Q: What does DFT (r2SCAN) give for Fe2Ni9Pb in P4/mmm?
A: The heat of formation is -0.01 eV atom⁻¹.